Simulation summary

With r²SCAN+rVV10, we obtain for Co substituting for Pt (site 2 of 4) in Zr2Pt9Sn [P4/mmm] (1 in 18) (remark: doubtful: it includes the strain energy of another functional's geometry) an energy of substitution of 1.30 eV.

Calculations on Zn substituting for Ca in LiCa3SbO6 [R-3c] (1 in 12) with PBEsol+D3 (remark: doubtful: it includes the strain energy of another functional's geometry) yield an energy of substitution of 4.55 eV.

Calculations on Ag-site Au (Au_{Ag}) (next to 4 Ag, 5 Co and 3 Cu) in Co2Ag2Cu3 [No. 8] (1 of 10 replaced) with PET-OMat-S (machine-learned potential) yield an energy of substitution of -0.43 eV.

Calculations on Mo-site Zr (Zr_{Mo}) in layered hexagonal MgMoN2 (1 of 8 replaced) with WC (remark: doubtful: it includes the strain energy of another functional's geometry) yield an energy of substitution of -0.22 eV.

Calculations on Se-site As (As_{Se}) (next to 4 La and 1 Se) in LaSe2 [No. 12] (1 of 16 replaced) with GGA-PBEsol (remark: doubtful: the cells may differ in a second way, such as a distortion that only some of them made, so their differences needn't come from the stated change) yield an energy of substitution of 1.69 eV.

Calculations on Br on the As site in chalcopyrite ZnGeAs₂ [I4̄2d] (1 in 16) with HSE (remark: doubtful: it includes the strain energy of another functional's geometry) yield an energy of substitution of 1.08 eV.

Calculations on Si substituting for P (site 5 of 6) in Ga4P3As [Pm] (1 in 12) with mBEEF (remark: doubtful: it includes the strain energy of another functional's geometry) yield an energy of substitution of 1.98 eV.

With GGA-PBEsol, we obtain for Sb substituting for P in Be2GeSiP4 [I-4] (1 in 16) an energy of substitution of 1.39 eV.

With r²SCAN, we obtain for F substituting for H in CeIrAlH2 [P63/mmc] (1 in 12) (remark: doubtful: it includes the strain energy of another functional's geometry) an energy of substitution of -2.71 eV.

With PET-MAD-S 1.6 (machine-learned potential), we obtain for Pb-site Y (Y_{Pb}) in PbO2 [No. 62] (1 of 8 replaced) an energy of substitution of -6.06 eV.

Calculations on N-site S (S_{N}) (site 3 of 3) in Nb2Mo3N5 [No. 187] (1 of 20 replaced) with HSE yield an energy of substitution of 1.07 eV.

Calculations on Sb-site S (S_{Sb}) in SbAs3Te6 [No. 11] (1 of 4 replaced) with HSE06+D3(BJ) (remark: doubtful: it includes the strain energy of another functional's geometry) yield an energy of substitution of 1.43 eV.